Calculated properties

compound & system & theory & result \\
\hline
two-atom system of uncharged In and Cs in free space & lowest-energy electronic state found & scalar-relativistic r2SCAN & energy spacing of the two most stable electronic configurations identified at an interatomic distance of 1 Å 0.95 eV; energy spacing of the two most stable electronic configurations identified at an interatomic distance of 1.1 Å 1 eV; energy spacing of the two most stable electronic configurations identified at an interatomic distance of 1.8 Å 0.97 eV; energy spacing of the two most stable electronic configurations identified at an interatomic distance of 2 Å 0.94 eV; energy spacing of the two most stable electronic configurations identified at an interatomic distance of 2.2 Å 0.92 eV; energy spacing of the two most stable electronic configurations identified at an interatomic distance of 2.4 Å 0.90 eV \\
an isolated pair of neutral Be and Sr atoms & lowest electronic state found & scalar-relativistic r2SCAN & energy spacing of the two most stable electronic configurations identified at an interatomic distance of 0.4 Å 0.48 eV; energy spacing of the two most stable electronic configurations identified at an interatomic distance of 0.45 Å 0.55 eV; energy spacing of the two most stable electronic configurations identified at an interatomic distance of 0.5 Å 0.51 eV; energy spacing of the two most stable electronic configurations identified at an interatomic distance of 0.6 Å 0.14 eV; energy spacing of the two most stable electronic configurations identified at an interatomic distance of 0.7 Å 0.50 eV; energy spacing of the two most stable electronic configurations identified at an interatomic distance of 0.8 Å 0.95 eV \\
two-atom system of uncharged O and K in free space & lowest-energy electronic state found & scalar-relativistic r2SCAN & energy spacing of the two most stable electronic configurations identified at an interatomic distance of 0.5 Å 0.47 eV; energy spacing of the two most stable electronic configurations identified at an interatomic distance of 1.8 Å 0.99 eV \\
an isolated pair of neutral Zn and Nb atoms & lowest electronic state found & scalar-relativistic r2SCAN & energy spacing of the two most stable electronic configurations identified at an interatomic distance of 1.4 Å 0.06 eV; energy spacing of the two most stable electronic configurations identified at an interatomic distance of 1.5 Å 0.26 eV; energy spacing of the two most stable electronic configurations identified at an interatomic distance of 1.6 Å 0.39 eV; energy spacing of the two most stable electronic configurations identified at an interatomic distance of 1.8 Å 0.53 eV; energy spacing of the two most stable electronic configurations identified at an interatomic distance of 2 Å 0.39 eV; energy spacing of the two most stable electronic configurations identified at an interatomic distance of 2.2 Å 0.15 eV \\
an isolated pair of neutral Ni and Hg atoms & lowest electronic state found & scalar-relativistic r2SCAN & energy spacing of the two most stable electronic configurations identified at an interatomic distance of 0.35 Å 0.23 eV; energy spacing of the two most stable electronic configurations identified at an interatomic distance of 0.4 Å 0.40 eV; energy spacing of the two most stable electronic configurations identified at an interatomic distance of 0.45 Å 0.19 eV; energy spacing of the two most stable electronic configurations identified at an interatomic distance of 0.8 Å 0.69 eV; energy spacing of the two most stable electronic configurations identified at an interatomic distance of 0.9 Å 0.19 eV; energy spacing of the two most stable electronic configurations identified at an interatomic distance of 1 Å 0.61 eV \\
two-atom system of uncharged Ga and Lu in free space & lowest-energy electronic state found & scalar-relativistic r2SCAN & energy spacing of the two most stable electronic configurations identified at an interatomic distance of 0.35 Å 0.11 eV; energy spacing of the two most stable electronic configurations identified at an interatomic distance of 0.6 Å 0.70 eV; energy spacing of the two most stable electronic configurations identified at an interatomic distance of 0.8 Å 0.67 eV; energy spacing of the two most stable electronic configurations identified at an interatomic distance of 0.9 Å 0.07 eV; energy spacing of the two most stable electronic configurations identified at an interatomic distance of 1 Å 0.35 eV; energy spacing of the two most stable electronic configurations identified at an interatomic distance of 1.1 Å 0.51 eV \\
two-atom system of uncharged Ar and Sr in free space & lowest-energy electronic state found & scalar-relativistic r2SCAN & energy spacing of the two most stable electronic configurations identified at an interatomic distance of 0.25 Å 0.87 eV; energy spacing of the two most stable electronic configurations identified at an interatomic distance of 0.3 Å 0.63 eV; energy spacing of the two most stable electronic configurations identified at an interatomic distance of 0.35 Å 0.54 eV; energy spacing of the two most stable electronic configurations identified at an interatomic distance of 0.9 Å 0.35 eV; energy spacing of the two most stable electronic configurations identified at an interatomic distance of 1 Å 0.32 eV; energy spacing of the two most stable electronic configurations identified at an interatomic distance of 1.1 Å 0.06 eV \\
two-atom system of uncharged Be and Cr in free space & lowest-energy electronic state found & scalar-relativistic r2SCAN & energy spacing of the two most stable electronic configurations identified at an interatomic distance of 1.2 Å 0.37 eV; energy spacing of the two most stable electronic configurations identified at an interatomic distance of 1.4 Å 0.32 eV; energy spacing of the two most stable electronic configurations identified at an interatomic distance of 1.5 Å 0.61 eV; energy spacing of the two most stable electronic configurations identified at an interatomic distance of 1.6 Å 0.23 eV; energy spacing of the two most stable electronic configurations identified at an interatomic distance of 1.8 Å 0.47 eV; energy spacing of the two most stable electronic configurations identified at an interatomic distance of 2 Å 0.90 eV \\
two-atom system of uncharged Zn and Lu in free space & lowest-energy electronic state found & scalar-relativistic r2SCAN & energy spacing of the two most stable electronic configurations identified at an interatomic distance of 0.9 Å 0.36 eV; energy spacing of the two most stable electronic configurations identified at an interatomic distance of 1 Å 0.31 eV; energy spacing of the two most stable electronic configurations identified at an interatomic distance of 1.1 Å 0.07 eV; energy spacing of the two most stable electronic configurations identified at an interatomic distance of 1.2 Å 0.18 eV; energy spacing of the two most stable electronic configurations identified at an interatomic distance of 1.3 Å 0.33 eV; energy spacing of the two most stable electronic configurations identified at an interatomic distance of 1.4 Å 0.48 eV \\
two-atom system of uncharged N and V in free space & lowest-energy electronic state found & scalar-relativistic r2SCAN & energy spacing of the two most stable electronic configurations identified at an interatomic distance of 0.4 Å 0.80 eV; energy spacing of the two most stable electronic configurations identified at an interatomic distance of 0.45 Å 0.15 eV; energy spacing of the two most stable electronic configurations identified at an interatomic distance of 0.5 Å 0.77 eV; energy spacing of the two most stable electronic configurations identified at an interatomic distance of 0.6 Å 0.31 eV; energy spacing of the two most stable electronic configurations identified at an interatomic distance of 0.7 Å 0.79 eV; energy spacing of the two most stable electronic configurations identified at an interatomic distance of 0.8 Å 0.02 eV \\
two-atom system of uncharged Ca and As in free space & lowest-energy electronic state found & scalar-relativistic r2SCAN & energy spacing of the two most stable electronic configurations identified at an interatomic distance of 0.8 Å 0.27 eV; energy spacing of the two most stable electronic configurations identified at an interatomic distance of 1.1 Å 0.06 eV; energy spacing of the two most stable electronic configurations identified at an interatomic distance of 1.2 Å 0.62 eV; energy spacing of the two most stable electronic configurations identified at an interatomic distance of 2 Å 0.76 eV; energy spacing of the two most stable electronic configurations identified at an interatomic distance of 2.2 Å 0.05 eV; energy spacing of the two most stable electronic configurations identified at an interatomic distance of 2.4 Å 0.44 eV \\
an isolated pair of neutral Hf and W atoms & lowest electronic state found & scalar-relativistic r2SCAN & energy spacing of the two most stable electronic configurations identified at an interatomic distance of 2.2 Å 0.08 eV \\
two-atom system of uncharged N and Br in free space & lowest-energy electronic state found & scalar-relativistic r2SCAN & energy spacing of the two most stable electronic configurations identified at an interatomic distance of 0.4 Å 0.05 eV; energy spacing of the two most stable electronic configurations identified at an interatomic distance of 0.45 Å 0.09 eV; energy spacing of the two most stable electronic configurations identified at an interatomic distance of 0.5 Å 0.45 eV; energy spacing of the two most stable electronic configurations identified at an interatomic distance of 0.6 Å 0.14 eV; energy spacing of the two most stable electronic configurations identified at an interatomic distance of 0.7 Å 0.85 eV \\
two-atom system of uncharged H and O in free space & lowest-energy electronic state found & scalar-relativistic r2SCAN & energy spacing of the two most stable electronic configurations identified at an interatomic distance of 0.05 Å 0.88 eV \\
two-atom system of uncharged H and Ga in free space & lowest-energy electronic state found & scalar-relativistic r2SCAN & energy spacing of the two most stable electronic configurations identified at an interatomic distance of 0.05 Å 0.27 eV; energy spacing of the two most stable electronic configurations identified at an interatomic distance of 0.07 Å 0.27 eV; energy spacing of the two most stable electronic configurations identified at an interatomic distance of 0.1 Å 0.25 eV; energy spacing of the two most stable electronic configurations identified at an interatomic distance of 0.125 Å 0.28 eV; energy spacing of the two most stable electronic configurations identified at an interatomic distance of 0.15 Å 0.34 eV; energy spacing of the two most stable electronic configurations identified at an interatomic distance of 0.2 Å 0.47 eV \\
two-atom system of uncharged O and In in free space & lowest-energy electronic state found & scalar-relativistic r2SCAN & energy spacing of the two most stable electronic configurations identified at an interatomic distance of 0.25 Å 0.56 eV; energy spacing of the two most stable electronic configurations identified at an interatomic distance of 0.3 Å 0.54 eV; energy spacing of the two most stable electronic configurations identified at an interatomic distance of 0.35 Å 0.90 eV; energy spacing of the two most stable electronic configurations identified at an interatomic distance of 0.45 Å 0.42 eV; energy spacing of the two most stable electronic configurations identified at an interatomic distance of 0.5 Å 0.11 eV; energy spacing of the two most stable electronic configurations identified at an interatomic distance of 0.6 Å 0.17 eV \\
two-atom system of uncharged Ar and Ta in free space & lowest-energy electronic state found & scalar-relativistic r2SCAN & energy spacing of the two most stable electronic configurations identified at an interatomic distance of 3 Å 0.16 eV; energy spacing of the two most stable electronic configurations identified at an interatomic distance of 3.25 Å 0.09 eV; energy spacing of the two most stable electronic configurations identified at an interatomic distance of 3.5 Å 0.05 eV \\
two-atom system of uncharged Ir and Au in free space & lowest-energy electronic state found & scalar-relativistic r2SCAN & energy spacing of the two most stable electronic configurations identified at an interatomic distance of 0.7 Å 0.25 eV; energy spacing of the two most stable electronic configurations identified at an interatomic distance of 0.8 Å 0.41 eV; energy spacing of the two most stable electronic configurations identified at an interatomic distance of 1 Å 0.55 eV; energy spacing of the two most stable electronic configurations identified at an interatomic distance of 1.3 Å 0.73 eV; energy spacing of the two most stable electronic configurations identified at an interatomic distance of 1.4 Å 0.90 eV; energy spacing of the two most stable electronic configurations identified at an interatomic distance of 1.5 Å 0.85 eV \\
two-atom system of uncharged Cr and Ag in free space & lowest-energy electronic state found & scalar-relativistic r2SCAN & energy spacing of the two most stable electronic configurations identified at an interatomic distance of 0.25 Å 0.60 eV; energy spacing of the two most stable electronic configurations identified at an interatomic distance of 0.35 Å 0.71 eV; energy spacing of the two most stable electronic configurations identified at an interatomic distance of 0.5 Å 0.96 eV; energy spacing of the two most stable electronic configurations identified at an interatomic distance of 0.6 Å 0.10 eV; energy spacing of the two most stable electronic configurations identified at an interatomic distance of 0.7 Å 0.39 eV; energy spacing of the two most stable electronic configurations identified at an interatomic distance of 0.8 Å 0.38 eV \\
two-atom system of uncharged Cu and Os in free space & lowest-energy electronic state found & scalar-relativistic r2SCAN & energy spacing of the two most stable electronic configurations identified at an interatomic distance of 1.2 Å 0.01 eV; energy spacing of the two most stable electronic configurations identified at an interatomic distance of 1.3 Å 0.11 eV; energy spacing of the two most stable electronic configurations identified at an interatomic distance of 1.4 Å 0.16 eV; energy spacing of the two most stable electronic configurations identified at an interatomic distance of 1.5 Å 0.03 eV; energy spacing of the two most stable electronic configurations identified at an interatomic distance of 1.6 Å 0.05 eV; energy spacing of the two most stable electronic configurations identified at an interatomic distance of 1.8 Å 0.03 eV \\
an isolated pair of neutral Mg and Cd atoms & lowest electronic state found & scalar-relativistic r2SCAN & energy spacing of the two most stable electronic configurations identified at an interatomic distance of 0.35 Å 0.48 eV; energy spacing of the two most stable electronic configurations identified at an interatomic distance of 0.4 Å 0.66 eV; energy spacing of the two most stable electronic configurations identified at an interatomic distance of 0.45 Å 0.30 eV; energy spacing of the two most stable electronic configurations identified at an interatomic distance of 0.7 Å 0.47 eV; energy spacing of the two most stable electronic configurations identified at an interatomic distance of 0.8 Å 0.41 eV; energy spacing of the two most stable electronic configurations identified at an interatomic distance of 1 Å 0.56 eV \\
two-atom system of uncharged Ne and Rh in free space & lowest-energy electronic state found & scalar-relativistic r2SCAN & energy spacing of the two most stable electronic configurations identified at an interatomic distance of 1.4 Å 0.11 eV; energy spacing of the two most stable electronic configurations identified at an interatomic distance of 1.5 Å 0.01 eV; energy spacing of the two most stable electronic configurations identified at an interatomic distance of 1.6 Å 0.12 eV; energy spacing of the two most stable electronic configurations identified at an interatomic distance of 1.8 Å 0.24 eV; energy spacing of the two most stable electronic configurations identified at an interatomic distance of 2 Å 0.05 eV; energy spacing of the two most stable electronic configurations identified at an interatomic distance of 2.2 Å 0.15 eV \\
an isolated pair of neutral Kr and Sr atoms & lowest electronic state found & scalar-relativistic r2SCAN & energy spacing of the two most stable electronic configurations identified at an interatomic distance of 0.35 Å 0.55 eV; energy spacing of the two most stable electronic configurations identified at an interatomic distance of 0.4 Å 0.89 eV; energy spacing of the two most stable electronic configurations identified at an interatomic distance of 0.45 Å 0.85 eV; energy spacing of the two most stable electronic configurations identified at an interatomic distance of 0.9 Å 0.64 eV; energy spacing of the two most stable electronic configurations identified at an interatomic distance of 1 Å 0.38 eV; energy spacing of the two most stable electronic configurations identified at an interatomic distance of 1.1 Å 0.01 eV \\
an isolated pair of neutral He and Bi atoms & lowest electronic state found & scalar-relativistic r2SCAN & energy spacing of the two most stable electronic configurations identified at an interatomic distance of 0.1 Å 0.50 eV; energy spacing of the two most stable electronic configurations identified at an interatomic distance of 0.125 Å 0.67 eV; energy spacing of the two most stable electronic configurations identified at an interatomic distance of 0.15 Å 0.82 eV; energy spacing of the two most stable electronic configurations identified at an interatomic distance of 0.2 Å 0.90 eV; energy spacing of the two most stable electronic configurations identified at an interatomic distance of 1.8 Å 0.32 eV; energy spacing of the two most stable electronic configurations identified at an interatomic distance of 2 Å 0.35 eV \\